Computed values

According to ωB97M-V//ωB97X-D3(BJ), the gas-phase DEA pathway of AuCl(C<sub>2</sub>H<sub>4</sub>) with AuCl⁻ as the ionic fragment and C<sub>2</sub>H<sub>4</sub> as the neutral fragment (remark: not checked against measurements) has a 0 K thermochemical limit for the reaction of -0.02 eV.
According to ωB97M-V//ωB97X-D3(BJ), the gas-phase dipolar dissociation e⁻ + MoCl(CO)<sub>3</sub> → MoCl(CO)<sub>2</sub>⁻ + CO⁺ + e⁻ (remark: not checked against measurements) has a 0 K thermochemical limit for the reaction of 13.62 eV.
According to B2GP-PLYP-D3(BJ)//ωB97X-D3(BJ), the gas-phase ion-pair formation e⁻ + RhCp(CNMe) → RhCp⁺ + CNMe⁻ (as loosely held pieces) + e⁻ (CNMe: methyl isocyanide) (remark: not checked against measurements; a ground state's spin is unsure) has a 0 K thermochemical limit for the reaction of 8.63 eV.
At the PBE0-D3(BJ)//ωB97X-D3(BJ) level, dissociative electron ionisation of an isolated SbH<sub>2</sub>Cl molecule into SbH<sub>2</sub>⁺, atomic chlorine and 2 outgoing electrons (remark: not checked against measurements) shows a 0 K thermochemical limit for the reaction of 11.94 eV.
According to B2GP-PLYP-D3(BJ)//ωB97X-D3(BJ), the gas-phase ion-pair formation e⁻ + Mo(C4H6)(CO)2 → Mo(C4H6)(CO)⁻ + CO⁺ + e⁻ (ligand: butadiene) (remark: not checked against measurements; a ground state's spin is unsure) has a 0 K thermochemical limit for the reaction of 15.20 eV.
At the ωB97M-V//ωB97X-D3(BJ) level, the gas-phase ion-pair formation e⁻ + Al(vinyl)Cl → Al(vinyl)⁺ + Cl⁻ + e⁻ (remark: not checked against measurements) shows a 0 K thermochemical limit for the reaction of 7.68 eV.
According to ωB97M-V//ωB97X-D3(BJ), the gas-phase DEA pathway of GeO(OH)<sub>2</sub> with GeO(OH)⁻ as the ionic fragment and OH as the neutral fragment (remark: not checked against measurements) has a 0 K thermochemical limit for the reaction of 0.84 eV.
At the ωB97M-V//ωB97X-D3(BJ) level, electron attachment to an isolated C<sub>2</sub>F<sub>5</sub>CN molecule with dissociation into neutral CF<sub>2</sub>CN and the CF<sub>3</sub>⁻ anion (parent molecule: pentafluoropropionitrile) (remark: not checked against measurements) shows a 0 K thermochemical limit for the reaction of 1.90 eV.
At the CCSD(T)//ωB97X-D3(BJ) level, the electron-impact fragmentation of WH<sub>2</sub>Cl<sub>4</sub> gas into the cation WH<sub>2</sub>Cl<sub>3</sub>⁺ and the atomic anion Cl⁻ (remark: not checked against measurements) shows a 0 K thermochemical limit for the reaction of 7.37 eV.
At the r²SCAN-D4//ωB97X-D3(BJ) level, the gas-phase ion-pair formation e⁻ + Sn(SiH3)3 → Sn(SiH3)2⁺ (rearranged) + SiH3⁻ + e⁻ (remark: not checked against measurements) shows a 0 K thermochemical limit for the reaction of 8.01 eV.
According to B2GP-PLYP-D3(BJ)//ωB97X-D3(BJ), loss of a neutral Ni atom on electron ionization of gaseous Ni(NH<sub>2</sub>) to leave NH<sub>2</sub>⁺ and 2 free electrons (remark: not checked against measurements; the double hybrid and the other functionals disagree; spin-contaminated; an electronic state is unsure) has a 0 K thermochemical limit for the reaction of 12.86 eV.
According to ωB97M-V//ωB97X-D3(BJ), the gas-phase dissociative ionization e⁻ + GeMe3(OtBu) → GeMe2(OtBu)⁺ + CH3 + 2 e⁻ (remark: not checked against measurements) has a 0 K thermochemical limit for the reaction of 9.47 eV.
At the B2GP-PLYP-D3(BJ)//ωB97X-D3(BJ) level, the gas-phase dissociative ionization e⁻ + Rh(acac)(C2H4) → Rh(acac)⁺ + C2H4 + 2 e⁻ (acac: acetylacetonato) (remark: not checked against measurements) shows a 0 K thermochemical limit for the reaction of 8.97 eV.
At the PBE0-D3(BJ)//ωB97X-D3(BJ) level, the Cl-loss channel forming CF<sub>2</sub>Br⁻ in DEA to gaseous CF<sub>2</sub>ClBr (remark: not checked against measurements) shows a 0 K thermochemical limit for the reaction of 1.30 eV.
At the CCSD(T)//ωB97X-D3(BJ) level, the gas-phase ion-pair formation e⁻ + CF2BrCF2Br → CF2Br⁺ + CF2Br⁻ + e⁻ (parent molecule: 1,2-dibromotetrafluoroethane) (remark: not checked against measurements) shows a 0 K thermochemical limit for the reaction of 9.86 eV.
At the r²SCAN-D4//ωB97X-D3(BJ) level, the dissociative (e,2e) ionization of gas-phase Si(SiH<sub>3</sub>)<sub>2</sub> to SiH<sub>3</sub>⁺ and neutral Si(SiH<sub>3</sub>) (remark: not checked against measurements) shows a 0 K thermochemical limit for the reaction of 10.88 eV.
At the ωB97M-V//ωB97X-D3(BJ) level, the gas-phase dissociative ionization e⁻ + SnCl3(OSiMe3) → SnCl3⁺ + OSiMe3 + 2 e⁻ (remark: not checked against measurements) shows a 0 K thermochemical limit for the reaction of 12.55 eV.
At the CCSD(T)//ωB97X-D3(BJ) level, the gas-phase dissociative ionization e⁻ + GaMe(NMe3) → GaMe + NMe3⁺ + 2 e⁻ (remark: not checked against measurements) shows a 0 K thermochemical limit for the reaction of 8.32 eV.
At the CCSD(T)//ωB97X-D3(BJ) level, the gas-phase dissociative ionization e⁻ + ClF5 → ClF4⁺ + F + 2 e⁻ (remark: not checked against measurements) shows a 0 K thermochemical limit for the reaction of 12.76 eV.
According to CCSD(T)//ωB97X-D3(BJ), the electron-impact fragmentation of GeBr<sub>2</sub>I<sub>2</sub> gas into the cation GeBr<sub>2</sub>I⁺ and the atomic anion I⁻ (remark: not checked against measurements) has a 0 K thermochemical limit for the reaction of 7.28 eV.
According to r²SCAN-D4//ωB97X-D3(BJ), the gas-phase dissociative ionization e⁻ + YCp → Y + Cp⁺ + 2 e⁻ (remark: not checked against measurements; a ground state's spin is unsure; an atom's spin-orbit lowering may be too small) has a 0 K thermochemical limit for the reaction of 11.89 eV.
At the PBE0-D3(BJ)//ωB97X-D3(BJ) level, the gas-phase dissociative electron attachment e⁻ + MoCp2 → MoCp + Cp⁻ (remark: not checked against measurements) shows a 0 K thermochemical limit for the reaction of 3.58 eV.
According to B2GP-PLYP-D3(BJ)//ωB97X-D3(BJ), the SnF<sub>3</sub>(C<sub>2</sub>H<sub>4</sub>) + F⁺ + 2e⁻ channel in the electron ionization of gas-phase SnF<sub>4</sub>(C<sub>2</sub>H<sub>4</sub>) (remark: not checked against measurements) has a 0 K thermochemical limit for the reaction of 21.86 eV.
At the CCSD(T)//ωB97X-D3(BJ) level, the H-loss channel forming InI<sub>2</sub>⁻ in DEA to gaseous InHI<sub>2</sub> (remark: not checked against measurements) shows a 0 K thermochemical limit for the reaction of -0.62 eV.
According to B2GP-PLYP-D3(BJ)//ωB97X-D3(BJ), electron attachment to an isolated CF<sub>3</sub>COOH molecule with dissociation into neutral CF<sub>3</sub> and the HOCO⁻ anion (parent molecule: trifluoroacetic acid) (remark: not checked against measurements) has a 0 K thermochemical limit for the reaction of 2.36 eV.
According to r²SCAN-D4//ωB97X-D3(BJ), the H-loss channel forming Zn(SH)⁻ in DEA to gaseous ZnH(SH) (remark: not checked against measurements) has a 0 K thermochemical limit for the reaction of 1.62 eV.
According to ωB97M-V//ωB97X-D3(BJ), the gas-phase DEA pathway of GeCl<sub>2</sub>(NH<sub>2</sub>) with GeCl<sub>2</sub>⁻ as the ionic fragment and NH<sub>2</sub> as the neutral fragment (remark: not checked against measurements) has a 0 K thermochemical limit for the reaction of 0.15 eV.
According to ωB97M-V//ωB97X-D3(BJ), the gas-phase dissociative ionization e⁻ + Ni(EtCp)2 → Ni(EtCp) + EtCp⁺ + 2 e⁻ (remark: not checked against measurements; a ground state's spin is unsure) has a 0 K thermochemical limit for the reaction of 11.38 eV.
According to CCSD(T)//ωB97X-D3(BJ), the appearance of P⁺ from gas-phase PBr under electron impact (co-products: Br + 2 e⁻) (remark: not checked against measurements) has a 0 K thermochemical limit for the reaction of 13.09 eV.
At the ωB97M-V//ωB97X-D3(BJ) level, the gas-phase dissociative ionization e⁻ + AlEt → Al⁺ + C2H5 + 2 e⁻ (remark: not checked against measurements) shows a 0 K thermochemical limit for the reaction of 8.48 eV.
According to ωB97M-V//ωB97X-D3(BJ), the gas-phase dissociative ionization e⁻ + WO2(NMe2)2 → WO2(NMe2)⁺ + NMe2 + 2 e⁻ (remark: not checked against measurements) has a 0 K thermochemical limit for the reaction of 12.03 eV.
At the B2GP-PLYP-D3(BJ)//ωB97X-D3(BJ) level, the gas-phase ion-pair formation e⁻ + Rh(C5Me5)(cod) → Rh(cod)⁺ + C5Me5⁻ + e⁻ (cod: 1,5-cyclooctadiene) (remark: not checked against measurements) shows a 0 K thermochemical limit for the reaction of 9.09 eV.